Computed values

## CGaMo2 MAX phase (space group P63/mmc), arsenic substituting for gallium (AsGa), 1 out of 8
WC results
electronic density of states near the Fermi level (within about 0.4 eV): 0.563 states/eV per atom

## orthorhombic IrRuSnTi (space group Imm2)
SG4 results
cell volume per atom: 15.4 Å3/atom

## rhombohedral Pt6SiY2 (space group R-3m)
HSE06 results
calculated bandgap energy: 0.00 eV

## tetragonal Hf3Rh2Zr (space group P4/mmm), (110) surface plane, d_slab = 4.6 Å
HSE06 results
remark: doubtful: it includes the strain energy of another functional's geometry
surface energy: 1.61 J m-2

## orthorhombic Ru5Si3 (space group Pbam), cobalt substituting for ruthenium (CoRu) (next to 7 Ru and 6 Si), 1 out of 20
BLYP results
remark: doubtful: it includes the strain energy of another functional's geometry
ΔE_sub: -0.29 eV

## Mn2S6Ta, selenium substituting for sulfur (SeS) (next to 2 Mn and 1 Ta) in a sheet, 1 out of 18
HSE06 results
remark: doubtful: this k-mesh is coarse for a metal
vacuum work function: 5.20 eV

## AlC3Ta4 MAX phase
MS2 results
electronic density of states near the Fermi level (within about 0.4 eV): 0.304 states/eV per atom

## K2NaP (space group Cmcm)
PBEsol results
cell volume per atom: 29.8 Å3/atom

## trigonal Al3Hf3PdRh2 (space group P31m), neutral aluminum antisite on the rhodium site (AlRh), 27 atoms per supercell
HSE12s results
electronic density of states near the Fermi level (within about 0.4 eV): 0.320 states/eV per atom

## LaMg3, thin film exposing the (0001) face, thickness t ≈ 8 Å
HSE06 results
calculated bandgap energy: 0.00 eV

## monoclinic Cd4Mg2S5Te (space group Cm)
r2SCAN results
cell volume per atom: 26.1 Å3/atom

## hexagonal C2GaNb4P (space group P-6m2), (11-20) surface plane, d_slab = 8.0 Å
v2-sregTM results
vacuum work function: 3.85 eV

## cubic BaPtSr (space group F-43m), palladium substituting for platinum (PdPt), 1 out of 8
PBEsol results
calculated E_LUMO − E_HOMO: 0.000 eV

## anatase (titanium dioxide), (101) surface plane, d_slab = 14.0 Å
PBEsol results
electron affinity (EA): 5.08 eV
experiment: TiO2 (anatase, I41/amd): electron affinity 4.2 eV

## orthorhombic CoMo3Ni2Si3 (space group Imm2)
BEEF-vdW results
electronic density of states near the Fermi level (within about 0.2 eV): 0.852 states/eV per atom

## cubic AsCu3S4 (space group P-43m), neutral potassium at an interstitial site (K_i), vs. pure elements, 32 atoms/cell
PET-OMat-S (machine-learned potential) results
defect formation enthalpy ΔH_f: 1.01 eV